Calculated properties

At the transition-state theory on optB88-vdW//r2SCAN+rVV10 level, the reaction O-H* + Ta(NtBu)(NMe2)3 → O-Ta(NHtBu)(NMe2)3* (Ta(NtBu)(NMe2)3 = (tert-butylimido)tris(dimethylamido)tantalum) on amorphous SiO₂ surface bearing 4.1 OH groups per nm² (1.45 nm² cell, gas at 10 Pa) (remark: r2SCAN+rVV10 missed its lab check on sticking probabilities; no saddle was found; one patch of a glass that a learned potential made; the reference surface relaxed to a lower form; the slab has a lower form) shows a log10 of the forward rate per site in s⁻¹, ignoring the reverse reaction (250 °C) of 4.1. According to r2SCAN+rVV10, tetrakis(ethylmethylamido)hafnium adsorbed on a full inhibitor layer of trimethoxy(propyl)silane (bound by Si(nPr)(OMe)3 + H* → SiC5H13O2* + CH4O; 2.5 per nm²) on amorphous HfO₂ surface bearing 6.7 OH groups per nm² (1.19 nm² cell) (remark: one patch of a glass that a learned potential made) has a shortest distance from the molecule's H to an inhibitor's H of 2.16 Å, a height of the precursor's Hf above the undisturbed layer's top heavy atom of 2.7 Å and a net Bader charge of the adsorbed molecule of 0.00 e. At the r2SCAN+rVV10 level, the 180° domain wall on (10-10) in wurtzite Zn0.833Ca0.167O (the zigzag inversion boundary IDB*, one random arrangement of 216 sites) shows a mean bond length of Zn (inside a domain) of 1.977 Å, a mean bond length of Ca (inside a domain) of 2.225 Å, a mean bond length of Zn (at the wall) of 1.975 Å and a mean bond length of Ca (at the wall) of 2.247 Å. According to r2SCAN on HSE06 geometries, the Oᵢ–V_Si center in silicon (Si) (charge +1, spin 1/2, about C2v symmetry, nucleus: Si with 3 Si at 2.32 to 2.33 Å, with the most spin, mean of 2 alike) has a net spin on the atom (in its Voronoi cell) of 0.344 electrons. According to r2SCAN+rVV10, a surface Si atom (bonded to H, Si and Ge, and to Si of the adsorbate; 0.1 Å above the adsorbate-free surface's top heavy atom) beside reacted SiF2 (inserted into a surface Ge-Si bond) on Si₀.₅Ge₀.₅(100)-2×1 with 1 ML of H (one on every dimer atom) (coverage 0.82 per nm²) (remark: one random arrangement of the alloy; other products may be lower) has a bond length Si-H of 1.50 Å, a bond length Si-Si of 2.35 Å, a bond length Si-Ge of 2.40 Å and a bond length Si-Si (to the adsorbate) of 2.34 Å. According to r2SCAN + transition-state theory with r2SCAN vibrations, a single Ta adatom on the Si-terminated surface of the CuAl₂-type Ta₂Si(211) slab (top atoms shifted to the lowest form found in the cut's own cell) (remark: this method missed its lab check on pure metals' adatoms; may include the magnetism of the slab's underside; uses lower magnetic states in which it wasn't relaxed; this form of the face wouldn't be stable in equilibrium) has a log10 of the defect's own diffusion coefficient in cm²/s at 300 °C (along [-111]) of -15.0, a log10 of the surface mass-transport diffusivity δD in cm³/s at 100 °C (along [-111], stoichiometric crystal) of -40.4, a log10 of the surface mass-transport diffusivity δD in cm³/s at 300 °C (along [-111], stoichiometric crystal) of -29.9 and a log10 of the surface mass-transport diffusivity δD in cm³/s at 400 °C (along [-111], stoichiometric crystal) of -27.0. At the RPBE level, B20 cobalt monosilicide shows a change in relaxed volume from rev-vdW-DF2's of 2.7 %. According to optB88-vdW//r2SCAN+rVV10, the reaction HfCp2Me2 → C12H15Hf* + H* (by C-H scission, with the H going to the surface's N; HfCp2Me2 = bis(cyclopentadienyl)dimethylhafnium) on bare TiN(100) (1.16 nm² cell) (remark: not checked against measurements) has a reaction energy (from the separated reactants to the adsorbed products) of -0.14 eV.